First-principles data

| crystal | symmetry | theory | remark | energy of formation [eV per atom] |
|---|---|---|---|---|
| intermetallic LaY$_{3}$Sc$_{4}$Pt$_{8}$ | I4/mmm | r²SCAN | - | -1.27 |
| intermetallic BaCuSn | C2/m | HSE06 | doubtful: it includes the strain energy of another functional's geometry | -0.45 |
| barium iridium gallium nitride (Ba$_{2}$IrGaN) | P4/mmm | SCAN | - | -0.51 |
| Pb$_{3}$SSnTe$_{3}$ | Cm | PBEsol | - | -0.37 |